* Cd4Te3Se in P-43m, (210) surface: r2SCAN+rVV10 surface energy 0.57 J/m2